Calculated properties

compound	symmetry	system	method	remark	result
corundum (aluminum(III) oxide)	-	Pt replacing Al, spin magnetic moments of 1 and 2 μB in charge states 0 and -1, respectively	DD-r2SCAN	such values missed their lab check	vertical photoluminescence energy for electron capture at charge 0 2.76 eV; vertical defect-to-conduction-band transition energy, initial charge -1 6.34 eV; vertical optical emission energy, defect to valence band, charge -1 before capture 3.80 eV; vertical photoionisation energy for hole release from charge state 0 7.39 eV
β-gallium sesquioxide	-	vacancy-Ti pair (V$_\text{O}$–Ti$_\text{Ga}$), Ga site with 6 O neighbours at a mean 2.00 Å and O site with 3 Ga neighbours at a mean 1.87 Å, magnetic moment 0 μ_B at q = +1 and 1 μ_B at q = 0	DFT-HSE06	the pair isn't bound at some charges	donor level (0/+) above E$_{v}$ 3.32 eV; donor level (0/+) below E$_{c}$ 0.89 eV
hydroxylated wurtzite ZnO(0001), with 5.6 bridging OH per nm²	-	surface O atom (bonded to H and Zn; accepting an H bond from O; 0.6 Å above the adsorbate-free surface's top heavy atom; one of 2 alike) beside intact adsorbed H2O2, coverage 0.92 per nm²	r2SCAN on r2SCAN+rVV10 geometries	the slab has an unscreened polarization field; at best metastable, as a reacted form is lower; a bond of the surface opens	Bader charge on O in the ground state -1.26 e; Bader atomic charge q(O) in the core-hole final state, hole charge counted -0.79 e; spread of the O 1s initial-state shifts across like atoms (highest minus lowest) 0.13 eV
Si(001)-2×1 surface without adsorbates	-	band of the wag of BH2 bonded to Ge (one mode per cell) at the reacting site after the step BH3(g) → BH2* + H* (at neighbouring atoms of two dimers in one row (bare Si and bare Ge)), slab model with a cell area of 2.4 nm²	r2SCAN+rVV10	not checked against measurements; the product may have lower forms	IR intensity per cell with the field normal to the surface 4.7 km/mol
Ga-site vacancy close to the Al$_{2}$O$_{3}$/In$_{0.5}$Ga$_{0.5}$As(110) interface	-	1.0 Å into the In0.5Ga0.5As from interface 1, the upper (110) face of In0.5Ga0.5As against Al2O3, at a site bonded to 3 As + 1 O, Fermi level at the VBM of In0.5Ga0.5As, against α-Ga	DFT-r2SCAN	one site in one model; includes a wider rearrangement of the stack; the carrier is trapped on other atoms nearby; not checked against measurements	defect formation energy E$_{f}$ for q = -2 2.82 eV
the reaction AlH(CH3)2* → Al(CH3)2* + H* on Al-terminated RuAl(100) precovered with 1.9 tmm per nm²	-	1.07 nm² cell, tmm: trimethylenemethane	r2SCAN+rVV10//rev-vdW-DF2	the same calculation in rev-vdW-DF2 missed its lab check on clean surfaces' barriers	forward activation barrier from the adsorbed reactant 1.51 eV; reverse barrier height, E$_{b}$,rev, from products at infinite separation on the surface 0.60 eV; transition-state level on the energy profile, with the gas-phase reactant as zero -0.74 eV; difference in gas-referenced transition-state energy between the covered and clean surfaces (covered − clean) 0.21 eV
5L MoSe$_{2}$ (AbA/BcB/AbA/BcB/AbA)	-	stacking notation starts at the bottom, capitals mark anions	optB86b-vdW	not checked against measurements; sensitive to the choice of valence shells	interlayer binding energy E$_{b}$ per interface 24.97 meV/Å^2
a-InGaZnO (In:Ga:Zn = 5:1:3)	-	In atom (with a share of the trapped electrons; neighbours O at 2.17, 2.20, 2.25 and 2.36 Å; nearest metal Ga at 2.66 Å; 4.73 Å from the defect) at an O vacancy holding one H (charge -1; as H on metal; the missing O was bonded to 1 In, 1 Ga and 1 Zn; nearest metals Zn at 1.5 Å, In at 2.1 Å, Ga at 2.5 Å, Zn at 3.3 Å and Zn at 3.4 Å)	HSE06 ΔSCF on r2SCAN geometries	not checked against measurements; a learned potential made the glass; it may ionize in a larger cell; metals trap two of the electrons, and in HSE06 such forms are almost never as stable as charge +1; without the cell's charged background, about 0.2 eV higher per unit of positive charge	In 3d XPS binding energy shift vs. the mean over In atoms in the defect-free film -0.39 eV
atomic Cl adsorbed on Al-terminated Al3Ti(110) precovered with 11.4 Cl per nm²	-	1.4 nm² cell	rev-vdW-DF2	the surface itself rearranges; the layer rearranges into a lower form than its reference; an adsorbed state may be short-lived; may include a further rebuilding of the surface	q$_{Bader}$(ads) -0.82 e; ΔΦ (after minus before adsorption) 0.10 eV; largest harmonic frequency of the adsorbed species 230 cm-1
zincblende gallium monophosphide	-	H-N pair (H$_\text{i}$–N$_\text{P}$), charge state -1, C_2v symmetry	PBEsol at r2SCAN's lattice	the cell may be too small	average distance between the defect H and its 2 neighbouring Ga atoms in a supercell of 64 lattice sites sampled at a single k-point 1.800 Å; average distance between the defect N and its 2 neighbouring Ga atoms in a supercell of 64 lattice sites sampled at a single k-point 1.999 Å
bond-breaking step MoOCl$_{4}$* → MoCl$_{4}$* + O* on silicon-precovered molybdenum (321), 5.4 Si nm⁻²	-	periodic surface cell of 1.11 square nanometres	rev-vdW-DF2	this method missed its lab check on clean surfaces' barriers; the barrier may be too high, as the path starts above the reactants' lowest state; the clean surface's value is doubtful; further bonds break past the saddle	difference in gas-referenced transition-state energy between the covered and clean surfaces (covered − clean) 2.69 eV
a-InGaZnO (In:Ga:Zn = 2:1:3)	-	Zn atom (bonded to 3 O and 1 H; to 4 O without the defect; 1.68 Å from the defect) at an O vacancy holding two H (charge 0; as two H on metals; the missing O was bonded to 1 Ga and 3 Zn; nearest metals Zn at 1.9 Å, Zn at 2.0 Å, Zn at 2.5 Å, Ga at 3.2 Å and Zn at 3.3 Å)	HSE06 on r2SCAN geometries	such values missed their lab check; a learned potential made the glass	⁶⁷Zn quadrupolar coupling constant C_Q 12.1 MHz
amorphous In-Ga oxide (In:Ga = 2:1)	-	O vacancy with one H 2.7 Å away (charge 0; as H on metal; the missing O was bonded to 2 In and 2 Ga; the metals nearest to the vacant site are In at 1.9 Å, Ga at 2.1 Å, In at 2.2 Å, Ga at 2.5 Å and Ga at 3.6 Å)	DFT-HSE06	not checked against measurements; a learned potential made the glass	E$_{q}$ − ½(E_(q−1) + E_(q+1)) (> 0: charge state q never stable) 1.66 eV
reaction Ni(dmap)* + H* → Ni* + Hdmap* on Al-terminated Ni2Al3(10-11)	-	Hdmap: 1-dimethylamino-2-propanol, dmap: 1-dimethylamino-2-propoxide	r2SCAN+rVV10//rev-vdW-DF2	this method puts whole depositions too far uphill	surface reaction energy ΔE, each adsorbate in its own cell 2.10 eV
a-InGaZnO (In:Ga:Zn = 2:1:1)	-	Ga atom (neighbours O at 1.95, 1.96, 1.97, 2.11 and 2.13 Å; H at 1.61 Å; nearest metal Zn at 2.77 Å; 1.61 Å from the defect) at interstitial H (charge -1; as H on metal; nearest metals Ga at 1.6 Å, In at 2.6 Å, Ga at 2.7 Å, Zn at 2.7 Å and Ga at 2.8 Å)	LAK on r2SCAN geometries	such values missed their lab check; a learned potential made the glass; usually not the lowest form at this charge	⁷¹Ga quadrupole coupling C_Q (eQV_zz/h) -26.1 MHz; asymmetry parameter of the nuclear quadrupole interaction 0.25
single Ge adatom on the W(100) surface	-	-	r2SCAN+rVV10	the slab's magnetism may be an artefact	energy change on swapping places with a surface atom 1.880 eV
a-InGaZnO (In:Ga:Zn = 4:2:3)	-	In atom (bonded to 6 O; 3.87 Å from the defect) at an O vacancy holding one H (charge -1; as H on metal; the missing O was bonded to 1 In, 1 Ga and 2 Zn; nearest metals Zn at 1.6 Å, Ga at 1.7 Å, Zn at 2.0 Å, In at 2.6 Å and Zn at 3.2 Å)	LAK on r2SCAN geometries	such values missed their lab check, which had only other elements; a learned potential made the glass; it may ionize in a larger cell; metals trap two of the electrons, and in HSE06 such forms are almost never as stable as charge +1; the sign means little, as η is near 1	QCC C_Q for In-115 -269 MHz
added Rh atom in a-Si$_{2}$N$_{2}$O	-	mean of per-cell minimum-energy sites	DD-PBE0 on r2SCAN geometries	not checked against measurements; a learned potential made the glass; the guest binds to a flaw of the glass in some cells; inside a band	triple donor level (2+/3+) above E$_{v}$ -0.14 eV
bare hexagonal La2O3(0001)	-	ordered monolayer of the phosphonic acid C12H27O3P (R-PO(OH)2 → RPO3H* + H*, R = dodecyl, H* on a surface anion), 4.99 molecules per nm², 2 per cell	BEEF-vdW on rev-vdW-DF2 geometries	this kind of calculation missed its lab check; such changes were mostly too negative; protons moved, so the layer isn't quite the equation's product; includes a rearrangement of the surface	WF shift vs. uncoated substrate (flat-band vacuum-level step) -0.06 eV
O_i point defect near the interface of a-HfO$_{2}$ on a-Al$_{2}$O$_{3}$	-	0.9 Å into the amorphous HfO2 from interface 1, bonded to 1 Hf + 1 O at charge +2, bonded to 2 Al + 1 Hf at charge -2	DFT-HSE06	one site in one model; this method missed its lab check	one third of the trace of the 17O hyperfine tensor A, atom with the most spin, charge state +1 -45.5 MHz
O/Ir(111) at θ = 1/4 ML, fcc hollow sites, (2×2)	-	band of the skeletal bend at CH bonded to two C and Ru (mixed with the bend of CH bonded to two C and Ru; skeletal bend at Ru bonded to 10 C; the higher in wavenumber of 2 such; one mode per cell) at the reacting site after the step RuCp2 → C10H9Ru* + H* (RuCp2 dissociates at a C-H bond of a ring), slab model with a cell area of 1.0 nm²	DFT-PBEsol	such values missed their lab check in r2SCAN+rVV10; the product may have lower forms	harmonic frequency 793 cm-1
o-hafnium(IV) oxide	Pca2$_{1}$	N replacing O, O sublattice position coordinated by 3 Hf atoms, mean separation 2.10 Å, total spin magnetization 0 μB (charge state +3), 1 μB (charge state +2)	DD-r2SCAN + one-dimensional multiphonon theory with HSE06 coupling	it has rearranged away from the named sites; a lower electronic state was found; the carrier changes its orbital on the way; one vibration describes it poorly; from an extrapolated curve; near or past the s-wave limit, so it only shows fast capture; such values missed their lab check badly, and real capture can be far faster	electron capture cross section by direct multiphonon emission at 300 K for the defect in charge state +3 2.6e-13 cm²
SiO$_{2}$-covered 4H-SiC(1$\bar{1}$00)	-	Si atom (bonded to 3 C at 1.89 to 1.95 Å and 1 Si at 2.51 Å; 1.5 Å from the defect's centre; 1.1 Å into the 4H-SiC from the interface) at an O vacancy (charge 0; 0.3 Å into the amorphous SiO2 from the interface) in a stack	r2SCAN ΔSCF on HSE06 geometries	atoms' shifts narrowly missed their lab check; one small model of the interface; the frozen core made Si's shifts 12% too large in test molecules	E$_{B}$(Si 2p) − ⟨E$_{B}$⟩(Si 2p inside defect-free 4H-SiC) 0.01 eV
α-quartz SiO$_{2}$(0001) (9.7 geminal silanols per nm²) with 9.7 OH per nm² replaced by Cl	-	one impact of a neutral 50 eV Ar atom, perpendicular incidence, path 1.93 Å from Cl lying 0.7 Å above the top and 0.54 Å from O lying 1.4 Å below the top, slab temperature 0 K, at the time of largest force on the projectile	DFT-r2SCAN	not checked against measurements; one trajectory, not a mean	potential energy change ΔE$_{pot}$ from the resting slab and far-off projectile 20.18 eV
elementary step CHCHCCHCCH* + * → CHCCHCCHC* + H* on Rh(100)	-	-	optB88-vdW//rev-vdW-DF2	not checked against measurements	surface reaction energy ΔE, each adsorbate in its own cell 0.13 eV
a single Ni adatom on Cu(100) under 3% of biaxial compression	-	-	r2SCAN+rVV10	-	nearest Cu neighbor distance at the minimum-energy binding site 2.37 Å; height h at the preferred adsorption site, above the top atom of the clean surface 1.63 Å; Bader charge at the lowest-energy site 0.03 e; abs(μ$_{spin}$) on the adatom (Hirshfeld, lowest site) 0.98 μ_B
intact Al-O bond near the interface of a-Al$_{2}$O$_{3}$ on SnO(001)	-	0.4 Å into the amorphous Al2O3 from interface 1, total charge 0, reaction: Al-O + HF → Al-F + H-O	HSE06+D3(BJ)	one path at one site in one model; the bonds that change differ from those named; an end point may not be fully relaxed; may include a change elsewhere in the stack; more than one step, with one saddle converged; HSE06 and r2SCAN have different tops; not checked against measurements	energy of the transition state with respect to the neutral site plus free HF 0.14 eV
Y$_{2}$Si$_{2}$O$_{7}$ (amorphous)	-	one He atom, at one cell's bottleneck, in a ring of 3 Y and 3 O atoms, centred 1.88 Å from the nearest atom of the undisturbed glass, closest contact He to O 2.09 Å	PBE0-D3(BJ) on r2SCAN+rVV10 geometries	not checked against measurements; a learned potential made the glass; bonds of the glass change	permeation activation energy E$_{P}$ (maximum along the most favorable pathway through the glass, measured from the free gas) 1.11 eV; energy barrier for diffusion along the easiest path through the glass (highest point minus lowest-energy site) 1.07 eV
the aqueous cleavage of the Hf-N bond of HfF3-NH2 (a cluster model of the oxidised surface of a nitride of Hf) by OH⁻	-	3 further explicit waters, etchant at 1 mol/L, hydrolysis	DLPNO-CCSD(T)/CBS//B3LYP-D4 plus ωB97M-V/SMD solvation	this method missed its lab check; the metal has fewer neighbors than in many solids, so may react far more easily than its film; the metal may hold too few waters; ωB97M-V's barriers on metals are below measured ones	free energy of activation ΔG$_{act}$ (25 °C, max. rise from reactants or any prior minimum) 55.8 kJ mol⁻¹; base-10 logarithm of the per-bond Eyring rate in s⁻¹ at 25 °C and an etchant concentration of 1 mol L⁻¹ 3.0
low-density a-InGaZnO$_{4}$ model with ρ = 5.24 g·cm⁻³	-	O atom (neighbours Zn at 1.92 Å (which has 4 O), In at 2.07 Å (4 O), In at 2.12 Å (4 O); 1.87 Å from the defect) at an O vacancy (charge +2; the missing O was bonded to 1 In, 1 Ga and 1 Zn; nearest metals Zn at 1.8 Å, In at 2.3 Å, Ga at 2.5 Å, Ga at 3.5 Å and In at 4.0 Å), smeared by 1 eV, energy axis anchored to the peak position measured for ZnO	r2SCAN with half a core hole	not checked against measurements; a learned potential made the glass; includes a lasting rearrangement of the glass	O K-edge absorption cross section at the 1st of 2 peaks 1.06 Mb; X-ray absorption cross-section σ at the 2nd of 2 O K-edge peaks 0.52 Mb
cubic zirconium(IV) carbide	Fm$\bar{3}$m	vacancy-mediated migration of Au, substitutional on the C site, paired with V_C	DFT-r2SCAN	this method missed its lab check	diffusion activation energy at constant vacancy concentration 3.42 eV
orthorhombic AlLuSi	Cmcm	single-crystalline, (011) top surface, in-plane current with I ⟂ [100], specularity parameter p = 0 at all surfaces	r2SCAN + a Boltzmann size-effect model	not checked against measurements; its bulk resistivity comes from a calculation that missed its lab check	ρ(295 K) of a square wire, w = h = 5 nm 93.1 μΩ-cm; ρ(295 K) of a square wire, w = h = 10 nm 57.7 μΩ-cm; ρ(295 K) of a square wire, w = h = 20 nm 39.8 μΩ-cm